Calculated properties

## TiSi (titanium monosilicide) (Pnma, #62), Ta dissolved, element-rich limits at μi = μi(pure element) or where a vacancy formation energy reaches zero, other compounds neglected
PBEsol on r2SCAN geometries results
remark: not checked against measurements
Q_int (equilibrium, Ti-rich, from the most stable site): 6.60 eV
Q_int (equilibrium, Si-rich, from the most stable site): 8.30 eV

## hydroxylated (0001) surface of α-Al2O3 at a bridging OH coverage of 15.3 nm⁻², band of the O-H stretch of hydrogen-bonded OH bonded to two Al (the lower in wavenumber of 2 such; 3 modes per cell) at the reacting site before the step O-SiMe3* + ZnEt2 → O-ZnEt* + SiMe3Et (earlier: SiMe3(NMe2) binds at O-H and loses NMe2 as HNMe2), 1.4 nm² supercell
DFT-PBEsol results
remark: not checked against measurements; rough, from few k-points
in-plane infrared intensity Ix + Iy per cell: 2000 km/mol

## C substituted for Si at the Σ3 (111)[1-10] STGB in cubic fluorite-type NiSi2, A = 0.88 nm² per solute
DFT-r2SCAN results
remark: not checked against measurements
segregation energy from its most stable form, off the lattice sites beside an empty Si site, in bulk NiSi2 (negative if bound) (most stable site): -0.05 eV

## lutetium- and fluorine-doped TiO2 anatase (1 Lu in place of titanium and 1 F in place of oxygen in 16 formula units), lowest-energy configuration found, zero stress, space group Pm, axes of the ideal anatase cell with a ≤ b
r2SCAN+rVV10 results
remark: not checked against measurements; functionals disagree on whether it's polar; the cell is polar, so this may be a frozen ferroelectric's response; includes local shifts around the defects
ionic polarization calculated from formal charges: 1.8 μC cm⁻²

## amorphous In-Ga-O with In:Ga = 2:1, O atom (bonded to 3 In and 1 Ga; 3.20 Å from the defect) at interstitial H (charge +1; as a hydroxyl; nearest metals Ga at 2.4 Å, In at 2.6 Å, Ga at 2.8 Å, Ga at 2.9 Å and In at 3.0 Å)
DFT-r2SCAN results
remark: such values missed their lab check; a learned potential made the glass
¹⁷O QCC (C_Q): 3.18 MHz
η (EFG): 0.84

## Ni atom dissolved interstitially in amorphous MgAl2O4, charge q = +2, EF − E_VBM = Eg/2, mean of the per-cell minimum-energy sites
DD-PBE0 on r2SCAN geometries results
remark: not checked against measurements; a learned potential made the glass
formation energy with μ_Ni set to the energy of an isolated Ni atom: -3.04 eV

## InAl3P4 (P-43m), W on In's site, an ordered alloy
G₀W₀@r2SCAN + r2SCAN relaxation energies results
remark: spin-orbit coupling matters here, and is left out; less sure for a partly filled d or f shell; the host's gap may be too narrow; not converged with the cell's size; not checked against measurements
E(0/-) - E_VBM: 2.38 eV

## monoclinic (P21/c) Hf0.5Zr0.5O2 with Sr on 6.25% of the cation sites and Nb on 12.5% of the cation sites, stress-free, one quasi-random Hf13Zr13Nb4Sr2O64 cell
DFT-r2SCAN results
one third of the trace of the static dielectric tensor at fixed strain: 21.1
smallest principal component of the clamped static dielectric tensor: 16.7
intermediate principal static κ at fixed strain: 22.7
largest principal static εr at constant strain: 24.0